Simulation summary

Q: What does optB88-vdW//r²SCAN+rVV10 give for the reaction O-H* + MoF6 → O-MoF5* + HF at a full inhibitor layer of butylphosphonic acid (bound by BuPO3H2 + OH* → PC4H10O3* + H2O; 5.4 per nm²), less one molecule per cell, on OH-terminated amorphous Al2O3 (7.2 OH nm⁻²) (lateral cell area: 1.11 nm²) (remark: not checked against measurements; one patch of a glass that a learned potential made; the reference layer relaxed to a lower form; the slab has a lower form)?
A: The ETS(inhibited) − ETS(uninhibited), each at its best site is 0.78 eV.

Task: estimate the transition-state theory on rev-vdW-DF2//r²SCAN+rVV10 result for bis(diethylamino)silane adsorbed on a full inhibitor layer of butanethiol (bound by BuSH → C4H9S* + ½ H2; 6.1 per nm²) on Cu(111) (clean surface) (1.48 nm² slab cell, gas phase at 10 Pa) (remark: not checked against measurements; with estimated vibrations).
Answer: log10 of the equilibrium site occupancy (fraction of sites) by the intact molecule at 250 °C, neglecting reactions -11.5

Q: What does r²SCAN+rVV10 give for the reaction WOCl4 → WOCl3* + Cl* at a full inhibitor layer of aniline (bound by aniline → C6H6N* + ½ H2; 2.7 per nm²) on W(110) (clean surface) (lateral cell area: 1.48 nm²) (remark: not checked against measurements; from a constrained structure, not a true saddle; the adsorbed precursor is ionized, so this holds only at about one per cell)?
A: The barrier height measured from the adsorbed state is 0.42 eV.

Q: What does transition-state theory on optB88-vdW//r²SCAN+rVV10 give for the reaction [C6H6N]H* + Ru(EtCp)2 → [C6H6N]Ru(EtCp)* + EtCpH (Ru(EtCp)2 = bis(ethylcyclopentadienyl)ruthenium) at a full inhibitor layer of aniline (bound by aniline → aniline*; 3.3 per nm²), less one molecule per cell, on amorphous HfO2 with 6.7 F per nm² (1.19 nm² cell, gas at 10 Pa) (remark: not checked against measurements; an unconfirmed saddle; one patch of a glass that a learned potential made; other bonds change too; the slab has a lower form; with estimated vibrations)?
A: The common logarithm of the net per-site reaction rate in s⁻¹ at 150 °C, competition from other reactions ignored is -21.8, the common logarithm of the net per-site reaction rate in s⁻¹ at 250 °C, competition from other reactions ignored is -17.1 and the common logarithm of the net per-site reaction rate in s⁻¹ at 350 °C, competition from other reactions ignored is -14.5.

Q: What does optB88-vdW//r²SCAN+rVV10 give for bis(cyclopentadienyl)nickel adsorbed on amorphous SiO2 with 4.1 OH per nm² (1.45 nm² cell) (remark: not checked against measurements; one patch of a glass that a learned potential made; the slab has a lower form)?
A: The energy change on adsorption of the intact molecule (negative if bound) is -1.04 eV.

Q: What does r²SCAN+rVV10 give for the reaction LaCp3 → C15H14La* + H* (by C-H scission, on the surface's metal atoms; LaCp3 = tris(cyclopentadienyl)lanthanum) at a full inhibitor layer of aniline (bound by aniline → C6H6N* + ½ H2; 4.5 per nm²), less one molecule per cell, on bare TiN(100) (1.78 nm² cell)?
A: The transition-state Bader charge of the reacting C atom is -0.48 e and the transition-state Bader charge of the reacting H atom is 0.39 e.

Q: What does optB88-vdW//r²SCAN+rVV10 give for tetrakis(dimethylamido)hafnium adsorbed on a full inhibitor layer of butylphosphonic acid (bound by BuPO3H2 + OH* → PC4H10O3* + H2O; 3.4 per nm²) on native oxide of molybdenum, modeled as amorphous MoO3 with 4.1 OH per nm² (lateral cell area: 1.46 nm²) (remark: not checked against measurements; includes a rearrangement of the surface; its electronic state is in doubt; one patch of a glass that a learned potential made)?
A: The energy change on adsorption of the intact molecule (negative if bound) is -1.52 eV.

Task: estimate the transition-state theory on r²SCAN+rVV10 result for the reaction C4H9S* → C4H9* + S* at a full inhibitor layer of butanethiol (bound by BuSH → C4H9S* + H*; 4.4 per nm²) on bare NiSi(010), in the setting Pnma, whose b is the shortest axis (1.13 nm² cell) (remark: this method missed its lab check on layers' densities and losses; a lower path may exist; the products may lie far above their lowest places; the slab has a lower form; with estimated vibrations).
Answer: log10 of the backward rate constant (s⁻¹) at 250 °C 9.3

Task: estimate the transition-state theory on HSE06-D3(BJ)//r²SCAN+rVV10 result for the reaction [C8H17O3P]H* + Ru(EtCp)2 → [C8H17O3P]Ru(EtCp)* + EtCpH (Ru(EtCp)2 = bis(ethylcyclopentadienyl)ruthenium) at a full inhibitor layer of octylphosphonic acid (bound by OctPO3H2 + NH2* → PC8H18O3* + NH3; 4.3 per nm²), less one molecule per cell, on amorphous Si3N4, surface groups: 4.3 NH2/nm² + 4.3 NH/nm² (1.16 nm² slab cell, gas phase at 10 Pa) (remark: not checked against measurements; from a constrained structure, not a true saddle; its edge-sharing tetrahedra may be unusually reactive; one patch of a glass that a learned potential made; the reference layer relaxed to a lower form; the slab has a lower form; with estimated vibrations).
Answer: activation energy for reaction out of the adsorbed state from the Arrhenius equation at 250 °C 1.92 eV, log k (base 10, k in s⁻¹) for the surface reaction from the adsorbed state at 250 °C -5.5, log10 of the backward rate constant (s⁻¹) at 250 °C 12.3 and log10 of the site-normalized forward reaction rate in s⁻¹ at 250 °C, treating the reaction as irreversible -14.8

Q: What does transition-state theory on r²SCAN+rVV10 give for the reaction Hf(NMe2)4 → C8H23HfN4* + H* (by C-H scission; Hf(NMe2)4 = tetrakis(dimethylamido)hafnium) on bare C54-TiSi2(001) slab (1.57 nm² slab cell, gas phase at 10 Pa) (remark: this method missed its lab check on sticking probabilities; the slab has a lower form)?
A: The activation energy for reaction out of the adsorbed state from the Arrhenius equation at 250 °C is 0.85 eV, the log k (base 10, k in s⁻¹) for the surface reaction from the adsorbed state at 250 °C is 4.4 and the log10 of the backward rate constant (s⁻¹) at 250 °C is 11.7.

Task: estimate the transition-state theory on optB88-vdW//r²SCAN+rVV10 result for the reaction Ru(tmm)(CO)3 → RuC7H6O3* (in which the surface's O-H bond parts; Ru(tmm)(CO)3 = tricarbonyl(trimethylenemethane)ruthenium) at a full inhibitor layer of butanethiol (bound by BuSH + OH* → C4H9S* + H2O; 5.8 per nm²), less one molecule per cell, on hydroxylated hexagonal La2O3(0001), with 10.0 OH per nm² (1.20 nm² cell, gas at 10 Pa) (remark: not checked against measurements; a higher saddle may lie on the way; an unconfirmed saddle; the slab has a lower form; the surface has many forms, and lower ones may exist; with estimated vibrations).
Answer: activation energy for reaction out of the adsorbed state from the Arrhenius equation at 250 °C 2.41 eV, log k (base 10, k in s⁻¹) for the surface reaction from the adsorbed state at 250 °C -10.9 and log10 of the site-normalized forward reaction rate in s⁻¹ at 250 °C, treating the reaction as irreversible -17.2

Q: What does optB88-vdW//r²SCAN+rVV10 give for MoO2Cl2 adsorbed on a full inhibitor layer of aniline (bound by aniline → C6H6N* + ½ H2; 3.0 per nm²), less one molecule per cell, on Rh(111) (clean surface) (lateral cell area: 0.99 nm²) (remark: not checked against measurements; its electronic state is in doubt; r2SCAN+rVV10's magnetism here may be an artefact)?
A: The energy change on adsorption of the intact molecule (negative if bound) is -2.33 eV.